vdW-DF2 gives L10 RhTi a spin moment of Ti of 0.00 μB.
r2SCANh gives B2 nitinol a spin moment of Ti of 0.71 μB and a spin moment of Ni of 1.12 μB.
r2SCAN+D3 predicts that A15 Ti3Ir (space group Pm-3n) has a spin moment of Ti of 0.33 μB.
HSE06+D3 gives TiAu2 (space group I4/mmm) a spin moment of Ti of 0.72 μB.
BLYP predicts that orthorhombic TiOCl (titanium(III) oxychloride) (space group Pmmn) (remark: it relaxed far from the starting structure) has a spin moment of Ti of 0.61 μB.
optB86b-vdW gives trigonal TiBr2 (titanium dibromide) (space group P-3m1) a spin moment of Ti of 1.27 μB.
optB88-vdW predicts that Ti4Ni2O (space group Fd-3m) has a spin moment of Ti of 0.11 μB and a spin moment of Ni of 0.08 μB.
optB86b-vdW predicts that Ti5Si3 (space group P63/mcm) has a spin moment of Ti of 0.00 μB.
vdW-DF-cx predicts that B2 CoTi has a spin moment of Ti of 0.00 μB and a spin moment of Co of 0.79 μB.
HSE06+D3 predicts that B19 PdTi has a spin moment of Ti of 0.80 μB.
vdW-DF-cx gives tistarite (titanium(III) oxide) a spin moment of Ti of 0.00 μB.
rev-vdW-DF2 predicts that Ti5Ge3 (space group P63/mcm) has a spin moment of Ti of 0.00 μB.